Simulation summary

- Si dangling bond backed by two O and one Si near the SiO₂/Si(110) interface, 1.4 Å into the amorphous SiO2 from interface 1, total charge +1, reaction: Si-H + H in a bond of the channel → bare Si + H2: HISS + transition-state theory with a kT/h prefactor (remark: one path at one site in one model; the same calculation in HSE06 missed its lab check) log10 of the ZPE-corrected forward rate constant in s⁻¹ at 125 °C -6.2, log10 of the ZPE-corrected forward rate constant in s⁻¹ at 400 °C 1.9, log10 of the ZPE-corrected reverse rate constant in s⁻¹ at 125 °C -3.4, log10 of the ZPE-corrected reverse rate constant in s⁻¹ at 400 °C 3.5
- a Si dangling bond (backed by three Si) near the interface of HfO2/SiO2 on Si(001) (model 2), 0.6 Å into the Si from interface 1, the upper (001) face of Si against SiO2, total charge 0, reaction: Si• + H2 → Si-H + H: HSE06 + transition-state theory with a kT/h prefactor (remark: one path at one site in one model; this method missed its lab check) log10 of the ZPE-corrected forward rate constant in s⁻¹ at 125 °C 0.0, log10 of the ZPE-corrected forward rate constant in s⁻¹ at 400 °C 5.5
- a Si dangling bond (backed by two N and one O) near the interface of Si4O5N2 on Si(001), 4.1 Å into the amorphous Si4O5N2 from interface 1, total charge 0, reaction: Si-H + HF → Si-F + H2: HISS + transition-state theory with a kT/h prefactor (remark: one path at one site in one model; an end point may not be fully relaxed; more than one step, with one saddle converged; not checked against measurements) log10 of the ZPE-corrected forward rate constant in s⁻¹ at 125 °C -0.7, log10 of the ZPE-corrected forward rate constant in s⁻¹ at 400 °C 5.1
- missing O atom near the interface of amorphous Al₂O₃ with amorphous InGa₃Zn₂O₈, 5.1 Å into the amorphous Al2O3 from interface 2, total charge 0, reaction: the O vacancy + H2 → 2 H on its cations: r2SCAN + transition-state theory with a kT/h prefactor (remark: one path at one site in one model; the reactants have a lower arrangement; not checked against measurements) log10 of the ZPE-corrected forward rate constant in s⁻¹ at 125 °C 3.6, log10 of the ZPE-corrected forward rate constant in s⁻¹ at 400 °C 7.6
- trivalent Ge center back-bonded to two Ge atoms and one O atom near the Ge(001)/GeO₂ interface, 0.9 Å into the Ge from interface 1, total charge +1, reaction: Ge-H → bare Ge + H in a nearby bond: r2SCAN + transition-state theory with a kT/h prefactor (remark: one path at one site in one model; more than one step, with one saddle converged; a carrier stays in the bands, so the reacting atoms have another charge; not checked against measurements) log10 of the ZPE-corrected forward rate constant in s⁻¹ at 125 °C -9.0, log10 of the ZPE-corrected forward rate constant in s⁻¹ at 400 °C 0.2, log10 of the ZPE-corrected reverse rate constant in s⁻¹ at 125 °C 6.3, log10 of the ZPE-corrected reverse rate constant in s⁻¹ at 400 °C 9.3
- a regular Zn-O bond near the interface of amorphous Al2O3 on amorphous InGaZn4O7, 0.1 Å into the amorphous InGaZn4O7 from interface 2, total charge 0, reaction: Zn-O + H2O → Zn-OH + H-O: r2SCAN + transition-state theory with a kT/h prefactor (remark: one path at one site in one model; the bonds that change differ from those named; an end point may not be fully relaxed; more than one step, with one saddle converged; not checked against measurements) log10 of the ZPE-corrected forward rate constant in s⁻¹ at 125 °C -3.1, log10 of the ZPE-corrected forward rate constant in s⁻¹ at 400 °C 3.7
- N dangling bond (backed by three Ga) near the interface of Al₂O₃ on GaN(0001), 1.1 Å into the GaN from interface 2, the N face, (000-1), of GaN against Al2O3, total charge +1, reaction: among the atoms of N-H + H on an anion, a step that breaks N-H, Al-O, Al-O, Al-O and O-H and forms N-H, Al-O, O-Al, Al-O and O-H: r2SCAN + transition-state theory with a kT/h prefactor (remark: one path at one site in one model; a more direct path may be much lower; not checked against measurements) log10 of the ZPE-corrected forward rate constant in s⁻¹ at 125 °C 3.9, log10 of the ZPE-corrected forward rate constant in s⁻¹ at 400 °C 7.8, log10 of the ZPE-corrected reverse rate constant in s⁻¹ at 125 °C 0.5, log10 of the ZPE-corrected reverse rate constant in s⁻¹ at 400 °C 5.8
- Si DB backed by three O atoms near the Si₀.₇₅Ge₀.₂₅(110)/SiO₂ interface, Si₀.₇₅Ge₀.₂₅ strained to Si, 4.3 Å into the amorphous SiO2 from interface 2, total charge 0, reaction: Si• + HF → Si-F + H: LC-ωPBE + transition-state theory with a kT/h prefactor (remark: one path at one site in one model; not checked against measurements) log10 of the ZPE-corrected forward rate constant in s⁻¹ at 125 °C 5.2, log10 of the ZPE-corrected forward rate constant in s⁻¹ at 400 °C 8.6, log10 of the ZPE-corrected reverse rate constant in s⁻¹ at 125 °C -10.6, log10 of the ZPE-corrected reverse rate constant in s⁻¹ at 400 °C -0.8
- O vacancy in the near-interface region of SiO₂ on polar-face 4H-SiC, 0.4 Å into the amorphous SiO2 from interface 2, the C face, (000-1), of 4H-SiC against SiO2, total charge 0, reaction: Si-C + H2 → Si-H + H-C: HISS + transition-state theory with a kT/h prefactor (remark: one path at one site in one model; not checked against measurements) log10 of the ZPE-corrected forward rate constant in s⁻¹ at 125 °C 0.9, log10 of the ZPE-corrected forward rate constant in s⁻¹ at 400 °C 6.0, log10 of the ZPE-corrected reverse rate constant in s⁻¹ at 125 °C -22.9, log10 of the ZPE-corrected reverse rate constant in s⁻¹ at 400 °C -8.1
- intact Zn–O bond near the amorphous HfO₂/amorphous InGa₃Zn₂O₈ interface, 0.3 Å into the amorphous HfO2 from interface 1, total charge 0, reaction: Zn-O + H2O → Zn-OH + H-O: r2SCAN + transition-state theory with a kT/h prefactor (remark: one path at one site in one model; not checked against measurements) log10 of the ZPE-corrected forward rate constant in s⁻¹ at 125 °C -0.8, log10 of the ZPE-corrected forward rate constant in s⁻¹ at 400 °C 5.0, log10 of the ZPE-corrected reverse rate constant in s⁻¹ at 125 °C 3.5, log10 of the ZPE-corrected reverse rate constant in s⁻¹ at 400 °C 7.6
- SiO2 on Si0.5Ge0.5(001) strained to Si, Si dangling bond (backed by two Si and one Ge, a centre of the Pb family) near the interface, 0.9 Å into the Si0.5Ge0.5 from interface 1, total charge +1, reaction: Si-H + H in a bond of the channel → bare Si + H2: r2SCAN + transition-state theory with a kT/h prefactor (remark: one path at one site in one model; the same calculation in HSE06 missed its lab check) log10 of the ZPE-corrected forward rate constant in s⁻¹ at 125 °C -0.2, log10 of the ZPE-corrected forward rate constant in s⁻¹ at 400 °C 5.4
- defect-free Si-O bonding site near the interface of an a-SiO₂ film on a-InGaZnO₄ (model 2), 2.1 Å into the amorphous SiO2 from interface 1, total charge 0, reaction: Si-O + H2O → Si-OH + H-O: r2SCAN + transition-state theory with a kT/h prefactor (remark: one path at one site in one model; may include a change elsewhere in the stack; not checked against measurements) log10 of the ZPE-corrected forward rate constant in s⁻¹ at 125 °C -8.0, log10 of the ZPE-corrected forward rate constant in s⁻¹ at 400 °C 0.8, log10 of the ZPE-corrected reverse rate constant in s⁻¹ at 125 °C -1.2, log10 of the ZPE-corrected reverse rate constant in s⁻¹ at 400 °C 4.8